compound; space group; case; method; remark; formation energy [eV]
AgAuSn intermetallic; F-43m; V_Ag× center, 24-atom cell, from the pure elements; r2SCAN; -; 0.48
Nb12PtSn3; Pmmm; neutral Sn vacancy (site 1 of 2), 32-atom cell, from the pure elements; TM; doubtful: it includes the strain energy of another functional's geometry; 5.37
α-SrGeP₂O₈; -; Hᵢ× center, 48-atom cell, from the pure elements; HSE06; -; 2.23
strontium copper arsenide (SrCuAs); I4₁md; Cu_As× center, 54-atom cell, from the pure elements; r2SCAN+D3(BJ)-ATM; -; 3.31
Sr₆IrRh intermetallic; Amm2; V_Sr× center (site 4 of 4), 24-atom cell, from the pure elements; PET-OMAD-S (machine-learned potential); -; 1.43
calcium titanium oxide (Ca₂TiO₄); Fddd; V_Ti× center, 28-atom cell, from the pure elements; r2SCAN; doubtful: the run may have ended in a false, metastable or unconverged electronic or spin state; 15.84
GeSi₁₃; R3; Cuᵢ× center, 28-atom cell, Si-rich; PBEsol; -; 1.31
Sn₄S₆SeTe; P3m1; Se_Sn× center (site 4 of 4), 36-atom cell, from the pure elements; rVV10; -; 2.09
Ti₄C₂AsP; P-6m2; C_As× center, 32-atom cell, from the pure elements; r2SCAN+D3(BJ); -; 2.90
Y8SnSb3Te4; R-3m; neutral Te-on-Sb antisite, 32-atom cell, from the pure elements; PBEsol; -; -0.28
NbW₂Mo₃Co₇ intermetallic; R3m; Co_Nb× center, 52-atom cell, from the pure elements; r2SCAN; -; 0.28
Hf₄NbCN₄; R3m; V_Hf× center (site 2 of 4), 30-atom cell, from the pure elements; LDA; doubtful: it includes the strain energy of another functional's geometry; 4.78
ytterbium copper lead selenide (YbCuPbSe₃); Cmcm; Hᵢ× center, 36-atom cell, from the pure elements; MS-B86bl; doubtful: it includes the strain energy of another functional's geometry; 0.02
Bi₂Sb₂Te₃; R-3m; V_Sb× center, 28-atom cell, from the pure elements; HSE06; doubtful: it includes the strain energy of another functional's geometry; 1.10
YAuIn; P31m; neutral Au-on-Y antisite, 27-atom cell, from the pure elements; MACE-MPA-0 (machine-learned potential); -; 2.27
HfPt₆Cu intermetallic; P4/mmm; V_Hf× center, 32-atom cell, from the pure elements; PET-OMAD-S (machine-learned potential); -; 5.38